## Cu2MnGaSe4 (I-42m, No. 121), Zn_Ga center, 1 out of 4
GGA-PBEsol results
substitution energy E_sub: 0.36 eV

## B4P2AsSb (P-4m2, No. 115)
vdW-DF2 results
calculated width of the largest electronic gap close to EF: 1.008 eV
calculated gap between the highest occupied and lowest unoccupied levels: 1.008 eV

## K2SrCr2O8 (R-3m, No. 166), neutral V_Sr center, 52-atom supercell
RS-DDH results
total magnetization of the cell: 2 Bohr magnetons
maximum site-projected spin moment: 0.188 Bohr magnetons

## In4AlP2As3 (P1, No. 1), neutral V_In center (site 2 of 4), 30-atom supercell
LDA results
remark: doubtful: the moment doesn't fit the electron count, so bands are partly filled on this k-mesh
calculated gap between the highest occupied and lowest unoccupied levels: 0.000 eV

## Ge7SbSi16 (P-3m1), far pair
HSE results
calculated width of the largest electronic gap close to EF: 0.572 eV
calculated gap between the highest occupied and lowest unoccupied levels: 0.000 eV

## SiGe3N4O2 (P1, No. 1)
LDA results
calculated width of the largest electronic gap close to EF: 3.288 eV
calculated gap between the highest occupied and lowest unoccupied levels: 3.288 eV

## CuPS (Pnma, No. 62), (010) face, film thickness 5.3 Å
GGA-PBEsol results
EA: 3.80 eV

## MnSe (Pmm2, No. 25), Ag_Mn center (7-fold site), 1 out of 12
SevenNet-0 (machine-learned potential) results
remark: doubtful: the cells may differ in a second way, such as a distortion that only some of them made, so their differences needn't come from the stated change
substitution energy E_sub: -0.02 eV